Ga4SeS3 (space group Cm, monoclinic)
functional: r2SCAN+D3(BJ)
computed energy band gap: 1.78 eV